Simulation summary

yttrium-doped tetragonal Hf0.5Zr0.5O2 (space group P42/nmc) with Y on 18.8% of its cation sites and compensating vacancies on 4.69% of its O sites, no applied stress, one SQS realization with cell contents Hf13Zr13Y6O61 / r2SCAN+rVV10 (remark: this method missed its lab check; the tetragonal cell is distorted, and is tetragonal only on average; nearer to cubic than to tetragonal) / average clamped static dielectric constant 29.0 / lowest principal static dielectric constant at constant strain 26.0 / intermediate principal static κ at fixed strain 26.7 / maximum principal value of the clamped static dielectric tensor (constant strain) 34.2
Ta-substituted CaTiO3 perovskite (2 Ta replacing Ti, 1 Ca vacancy, 8-f.u. cell), 0 K clamped monodomain response, lowest-energy atomic arrangement found, zero-stress geometry in P1, axes a_pc ≤ b_pc ≤ c_pc / GGA-PBEsol (remark: the same calculation in r2SCAN+rVV10 missed its lab check; the cell is polar, so this may be a frozen ferroelectric's response; r2SCAN+rVV10 overestimates undoped CaTiO3's permittivity) / directionally averaged static relative permittivity ε_r 104 / static dielectric tensor component ε_aa 124 / static ε_r along b 133 / static ε_r along c 54.0
monoclinic (P21/c) Hf0.5Zr0.5O2 with Al on 6.25% of the cation sites and Ta on 6.25% of the cation sites, clamped to the polar phase's (001) plane at -2% biaxial strain, in its own lowest orientation, one quasi-random Hf14Zr14Al2Ta2O64 cell / GGA-PBEsol (remark: not checked against measurements) / average clamped static dielectric constant 19.1 / out-of-plane static permittivity at fixed strain, long axis along the film normal and twofold axis in plane 16.2 / ε_∞ (mean) 5.16 / lowest principal static dielectric constant at constant strain 15.9 / intermediate principal static κ at fixed strain 20.5 / maximum principal value of the clamped static dielectric tensor (constant strain) 20.9
polar orthorhombic (Pca21) Hf0.5Zr0.5O2 with N on 9.38% of the anion sites and compensating vacancies on 4.69% of the O sites, stress-free, one quasi-random Hf16Zr16O55N6 cell / r²SCAN (remark: a more distorted form of the stress-free polar phase is lower) / average clamped static dielectric constant 25.2 / κ along the long axis a (static, fixed strain) 22.4 / static relative permittivity ε_r along the b axis at constant strain 26.0 / ε_cc(0) at fixed strain, c being the polar axis 27.1
Ga-doped m-Hf0.5Zr0.5O2 (P21/c), 6.25 cat% Ga, with 1.56% compensating O vacancies, epitaxially strained to the (001) plane of the polar phase at +2% biaxial strain, in its own lowest-energy orientation, single Hf15Zr15Ga2O63 SQS / r²SCAN (remark: not checked against measurements) / average clamped static dielectric constant 18.7 / strain-clamped static permittivity along the film normal, with both the long axis and the twofold axis in the plane of the film 20.9 / ε_∞ (mean) 4.62 / lowest principal static dielectric constant at constant strain 16.0 / intermediate principal static κ at fixed strain 19.1 / maximum principal value of the clamped static dielectric tensor (constant strain) 21.2
polar orthorhombic Hf0.25Zr0.75O2 (S.G. 29, Pca21), 6.25% O site vacancies, uncompensated, no applied stress, one SQS realization with cell contents Zr24Hf8O60 / LDA (remark: not checked against measurements) / average clamped static dielectric constant 24.4 / ε_∞ (mean) 6.78 / κ along the long axis a (static, fixed strain) 21.5 / static relative permittivity ε_r along the b axis at constant strain 26.0 / ε_cc(0) at fixed strain, c being the polar axis 25.7
monoclinic (P21/c) ZrO2 with V on 12.5% of the cation sites and N on 6.25% of the anion sites, stress-free, one quasi-random Zr28V4O60N4 cell / r2SCAN+rVV10 / average clamped static dielectric constant 21.3 / lowest principal static dielectric constant at constant strain 17.3 / intermediate principal static κ at fixed strain 22.7 / maximum principal value of the clamped static dielectric tensor (constant strain) 23.9
polar Pca2₁ phase of ZrO2 with 3.12 cat.% Ba and compensating vacancies on 1.56% of O sites, (001)-oriented film at 0% biaxial strain, single Zr31BaO63 special quasirandom structure / r2SCAN+rVV10 (remark: not checked against measurements) / average clamped static dielectric constant 25.3 / static dielectric constant perpendicular to the film plane at constant strain 27.7 / ε_∞ (mean) 5.03 / κ along the long axis a (static, fixed strain) 21.9 / static relative permittivity ε_r along the b axis at constant strain 26.4 / ε_cc(0) at fixed strain, c being the polar axis 27.7
polar orthorhombic (Pca21) ZrO2 with Mn on 3.12% of the cation sites and compensating vacancies on 1.56% of the O sites, stress-free, one quasi-random Zr31MnO63 cell / LDA / average clamped static dielectric constant 24.7 / κ along the long axis a (static, fixed strain) 21.1 / static relative permittivity ε_r along the b axis at constant strain 26.2 / ε_cc(0) at fixed strain, c being the polar axis 26.6
polar orthorhombic (Pca21) ZrO2 with La on 6.25% of the cation sites and Ta on 6.25% of the cation sites, no applied stress, one SQS realization with cell contents Zr28La2Ta2O64 / r2SCAN+rVV10 / average clamped static dielectric constant 26.9 / κ along the long axis a (static, fixed strain) 22.7 / static relative permittivity ε_r along the b axis at constant strain 29.1 / ε_cc(0) at fixed strain, c being the polar axis 28.9
gallium-doped tetragonal Hf0.75Zr0.25O2 (space group P42/nmc) with Ga on 6.25% of its cation sites and compensating vacancies on 1.56% of its O sites, no applied stress, one SQS realization with cell contents Hf23Zr7Ga2O63 / GGA-PBEsol (remark: the same calculation in r2SCAN+rVV10 missed its lab check; the tetragonal cell is distorted, and is tetragonal only on average; the cell is held, and may deform if free; functionals disagree widely; the atoms moved further after the cell was relaxed, which leaves some stress) / average clamped static dielectric constant 31.2 / lowest principal static dielectric constant at constant strain 20.5 / intermediate principal static κ at fixed strain 31.4 / maximum principal value of the clamped static dielectric tensor (constant strain) 41.6
monoclinic (P21/c) HfO2 with Al on 12.5% of the cation sites and Ta on 12.5% of the cation sites, stress-free, one quasi-random Hf24Al4Ta4O64 cell / HSE06 / average clamped static dielectric constant 18.6 / lowest principal static dielectric constant at constant strain 16.0 / intermediate principal static κ at fixed strain 19.0 / maximum principal value of the clamped static dielectric tensor (constant strain) 20.7
gadolinium-doped tetragonal Hf0.5Zr0.5O2 (space group P42/nmc) with Gd on 12.5% of its cation sites and compensating vacancies on 3.12% of its O sites, epitaxially strained to the (111) plane of the polar phase at +2% biaxial strain, in its own lowest-energy orientation, single Hf14Zr14Gd4O62 SQS / LDA (remark: the same calculation in r2SCAN+rVV10 missed its lab check; the tetragonal cell is distorted, and is tetragonal only on average; linear only in small fields) / average clamped static dielectric constant 35.9 / static ε^S_33 in the film frame, fourfold axis at ~55° to the film normal 27.3 / lowest principal static dielectric constant at constant strain 26.4 / intermediate principal static κ at fixed strain 35.4 / maximum principal value of the clamped static dielectric tensor (constant strain) 45.8
Hf0.5Zr0.5O2, tetragonal, S.G. P42/nmc, 6.25% of cation sites occupied by Ti, epitaxially strained to the (111) plane of the polar phase at -1% biaxial strain, in its own lowest-energy orientation, single Hf15Zr15Ti2O64 SQS / GGA-PBEsol (remark: the same calculation in r2SCAN+rVV10 missed its lab check; the tetragonal cell is distorted, and is tetragonal only on average) / average clamped static dielectric constant 34.1 / static ε^S_33 in the film frame, fourfold axis at ~55° to the film normal 30.5 / lowest principal static dielectric constant at constant strain 20.0 / intermediate principal static κ at fixed strain 33.6 / maximum principal value of the clamped static dielectric tensor (constant strain) 48.7
monoclinic (P21/c) ZrO2 with S on 6.25% of the anion sites, stress-free, Zr32O60S4 cell / LDA / average clamped static dielectric constant 21.8 / lowest principal static dielectric constant at constant strain 18.1 / intermediate principal static κ at fixed strain 22.3 / maximum principal value of the clamped static dielectric tensor (constant strain) 24.9
Hf0.5Zr0.5O2:Ta,N (P21/c monoclinic) with 3.12% cation-site Ta and 1.56% anion-site N, no applied stress, one SQS realization with cell contents Zr16Hf15TaO63N / HSE06 / average clamped static dielectric constant 18.3 / lowest principal static dielectric constant at constant strain 15.5 / intermediate principal static κ at fixed strain 18.8 / maximum principal value of the clamped static dielectric tensor (constant strain) 20.5
ZrO2:(La,F) in the polar Pca2₁ phase, 12.5% cation-site La and 6.25% anion-site F, no applied stress, one SQS realization with cell contents Zr28La4O60F4 / r2SCAN+rVV10 / average clamped static dielectric constant 25.4 / κ along the long axis a (static, fixed strain) 21.9 / static relative permittivity ε_r along the b axis at constant strain 26.3 / ε_cc(0) at fixed strain, c being the polar axis 28.0
anatase TiO2:Ga,Cl (2 Ga replacing Ti, 2 Cl replacing O, 8-formula-unit cell), space group P21, lowest-energy configuration sampled, fully relaxed at zero pressure, a ≤ b in the parent anatase frame, single domain, strain held fixed, 0 K / LDA (remark: the same calculation in r2SCAN+rVV10 missed its lab check; the anatase cell is probably only metastable) / directionally averaged static relative permittivity ε_r 23.9 / static dielectric tensor component ε_aa 29.0 / static ε_r along b 29.0 / static ε_r along c 13.7
aluminum-doped TiO2 anatase (2 Al in place of titanium and 1 vacant oxygen site in 8 formula units), lowest-energy configuration found, relaxed to zero stress, space group P-1, parent anatase axes with a ≤ b, single domain at 0 K and constant strain / GGA-PBEsol (remark: the same calculation in r2SCAN+rVV10 missed its lab check; the anatase cell is partly reconstructed; a lower form of the anatase cell exists) / directionally averaged static relative permittivity ε_r 19.5 / static dielectric tensor component ε_aa 16.1 / static ε_r along b 23.2 / static ε_r along c 19.1
rutile TiO2 with 1 Si for Ti in 8 formula units, (110) film clamped to the lattice of RuO2, space group P1, the ideal rutile cell's axes a ≤ b, single domain at 0 K and fixed strain / GGA-PBEsol (remark: the same calculation in r2SCAN+rVV10 missed its lab check; a very soft mode makes the permittivity uncertain normal to the film; for one orientation of the dopants; the cell is polar, so this may be a frozen ferroelectric's response; undoped rutile TiO2 comes out much too soft) / directionally averaged static relative permittivity ε_r 171 / static k value in the film thickness direction 96.2 / static dielectric tensor component ε_aa 111 / static ε_r along b 151 / static ε_r along c 252
(La, Nb) co-doped monoclinic HfO2 (P21/c) with 6.25% La and 6.25% Nb on the cation sites, epitaxially strained to the (001) plane of the polar phase at 0% biaxial strain, in its own lowest-energy orientation, single Hf28La2Nb2O64 SQS / GGA-PBEsol (remark: not checked against measurements) / average clamped static dielectric constant 20.2 / out-of-plane static permittivity at fixed strain, long axis along the film normal and twofold axis in plane 16.6 / ε_∞ (mean) 5.11 / lowest principal static dielectric constant at constant strain 16.3 / intermediate principal static κ at fixed strain 21.7 / maximum principal value of the clamped static dielectric tensor (constant strain) 22.7
P42/nmc-phase ZrO2 with 6.25% Y and 3.12% Si cation substitution, compensated by vacancies on 1.56% of the O sites, no applied stress, one SQS realization with cell contents Zr29Y2SiO63 / GGA-PBEsol (remark: the same calculation in r2SCAN+rVV10 missed its lab check) / average clamped static dielectric constant 40.9 / lowest principal static dielectric constant at constant strain 25.2 / intermediate principal static κ at fixed strain 46.0 / maximum principal value of the clamped static dielectric tensor (constant strain) 51.5
tetragonal polymorph of HfO2 (P42/nmc) with 12.5% of its cation sites taken by In and 12.5% by Ta, no applied stress, one SQS realization with cell contents Hf24In4Ta4O64 / GGA-PBEsol (remark: the same calculation in r2SCAN+rVV10 missed its lab check; the tetragonal cell is distorted, and is tetragonal only on average) / average clamped static dielectric constant 60.8 / lowest principal static dielectric constant at constant strain 18.4 / intermediate principal static κ at fixed strain 43.0 / maximum principal value of the clamped static dielectric tensor (constant strain) 121.1
monoclinic (P21/c) Hf0.5Zr0.5O2 with S on 6.25% of the anion sites, no applied stress, one SQS realization with cell contents Hf16Zr16O60S4 / HSE06 / average clamped static dielectric constant 20.5 / lowest principal static dielectric constant at constant strain 17.6 / intermediate principal static κ at fixed strain 21.0 / maximum principal value of the clamped static dielectric tensor (constant strain) 22.8